HSE06 predicts that Hf$_2$PdSi$_2$ (No. 71) has a calculated energy gap of 0.00 eV.